Computed values

1. InGaZnO4 with an amorphous structure, In atom (with a share of the trapped electrons; neighbours O at 2.14, 2.19, 2.25, 2.32 and 2.40 Å; nearest metal Zn at 2.73 Å; 2.82 Å from the defect) at interstitial H (charge -1; as a hydroxyl; nearest metals Zn at 2.4 Å, Zn at 2.6 Å, In at 2.8 Å, In at 2.8 Å and In at 2.9 Å): LAK ΔSCF on r2SCAN geometries (remark: not checked against measurements; a learned potential made the glass; it may ionize in a larger cell; metals trap two of the electrons, and in HSE06 such forms are almost never as stable as charge +1; without the cell's charged background, about 0.2 eV higher per unit of positive charge) ΔE_B(In 3d) with respect to the pristine-film In average -0.82 eV
2. a-InGaZnO (In:Ga:Zn = 3:1:1), In atom (with a share of the trapped electrons; neighbours O at 2.18, 2.19, 2.25, 2.26 and 2.63 Å; nearest metal In at 2.81 Å; 2.8 Å from the defect) at interstitial H (charge -1; as a hydroxyl; nearest metals In at 2.5 Å, Zn at 2.7 Å, In at 2.7 Å, In at 2.8 Å and In at 3.1 Å): HSE06 ΔSCF on r2SCAN geometries (remark: not checked against measurements; a learned potential made the glass; it may ionize in a larger cell; metals trap two of the electrons, and in HSE06 such forms are almost never as stable as charge +1; includes a lasting rearrangement of the glass; without the cell's charged background, about 0.2 eV higher per unit of positive charge) ΔE_B(In 3d) with respect to the pristine-film In average -0.45 eV
3. bixbyite In2O3 (Ia-3, No. 206), V(O)–N(O), charge +1, atom: In with 4 O at 2.08 to 2.24 Å and 1 N at 2.10 Å, 2.1 Å from the defect: PBEsol ΔSCF on r2SCAN geometries (remark: such values missed their lab check, which had only other elements) In 3d XPS chemical shift vs. the equivalent site in the defect-free crystal 0.35 eV, In 3d core-level shift with respect to the site-averaged pristine bulk value 0.36 eV
4. a-InGaZnO (In:Ga:Zn = 1:2:1), In atom (with a share of the trapped electrons; neighbours O at 2.09, 2.18, 2.24, 2.33 and 2.39 Å; nearest metal Ga at 2.59 Å; 1.96 Å from the defect) at an O vacancy (charge 0; the missing O was bonded to 1 In, 1 Ga and 1 Zn; nearest metals Ga at 1.6 Å, Zn at 1.8 Å, In at 2.0 Å, Zn at 3.4 Å and Ga at 3.5 Å): r2SCAN ΔSCF (remark: not checked against measurements; a learned potential made the glass) ΔE_B(In 3d) with respect to the pristine-film In average -0.09 eV
5. a-InGaZnO (In:Ga:Zn = 4:1:1), In atom (neighbours O at 2.08, 2.13, 2.13, 2.15 and 2.35 Å; nearest metal In at 3.19 Å; 2.75 Å from the defect) at an O vacancy (charge +2; the missing O was bonded to 2 In and 2 Zn; nearest metals In at 2.0 Å, Zn at 2.4 Å, In at 2.7 Å, Zn at 2.8 Å and In at 3.4 Å): r2SCAN ΔSCF (remark: not checked against measurements; a learned potential made the glass; includes a lasting rearrangement of the glass; without the cell's charged background, about 0.2 eV higher per unit of positive charge) ΔE_B(In 3d) with respect to the pristine-film In average 0.54 eV
6. a-InGaZnO (In:Ga:Zn = 10:1:1), In atom (with a share of the trapped electrons; neighbours O at 2.12, 2.19, 2.20, 2.23 and 2.29 Å; nearest metal Zn at 3.06 Å; 2.15 Å from the defect) at an O vacancy (charge 0; the missing O was bonded to 2 In and 1 Ga; nearest metals Ga at 1.8 Å, In at 2.1 Å, In at 2.6 Å, In at 3.1 Å and In at 3.2 Å): LAK ΔSCF on r2SCAN geometries (remark: not checked against measurements; a learned potential made the glass; it may ionize in a larger cell) ΔE_B(In 3d) with respect to the pristine-film In average -0.41 eV